DFT results

Calculations on ordered MgGa3.75Al0.25 in P4/mmm with DFT (r2SCAN) yield a DOS at the Fermi level of 0.36 per eV per atom.